{"formula": "Al5GaInAs7", "sg": "Cm, monoclinic", "xc": "PBE0@PBE", "calculated bandgap energy [eV]": 2.40}
{"formula": "ZnHgCd2S4", "sg": "P3m1, trigonal", "case": "under uniaxial strain of -3% in the [11-20] direction", "xc": "HSE06@PBE", "calculated direct gap Eg,dir [eV]": 1.531}
{"formula": "AlSb", "sg": "F-43m", "case": "on the lattice of GaSb", "xc": "DFT (PBEsol)", "incompressibility [GPa]": 58, "lab value": "unstrained AlSb (F-43m): bulk modulus 59.2 GPa (298 K, adiabatic)"}
{"formula": "NbScY2O7", "sg": "Cm, monoclinic", "case": "under biaxial strain of +1.2% in the (010) plane", "xc": "DFT (PBE)", "calculated direct gap Eg,dir [eV]": 4.265}
{"formula": "AlAgCoRu", "sg": "F-43m, cubic", "xc": "DFT (PBEsol)", "N(E) within ~0.2 eV of EF [states/eV per atom]": 1.061, "Fermi-surface average of vF [10⁵ m/s]": 2.539, "spin polarisation near the Fermi level [%]": -54.96, "highest spin magnetic moment among all atomic sites [μB]": 1.286}
{"formula": "In4PAsSb2", "sg": "R3m", "case": "+1% biaxial strain in the (0001) plane", "xc": "DFT (PBE)", "strain energy per atom [meV atom⁻¹]": 1.741, "⟨σ∥⟩ (tension positive) [GPa]": 0.838}
{"formula": "Mo4Ti", "sg": "R-3m, rhombohedral", "xc": "DFT (r2SCAN)", "calculated bandgap energy [eV]": 0.00}
{"formula": "NbScCa2O6", "sg": "P4/mmm, tetragonal", "xc": "DFT (r2SCAN)", "remark": "doubtful", "directionally averaged hole effective mass (harmonic mean) [mₑ]": 1.383}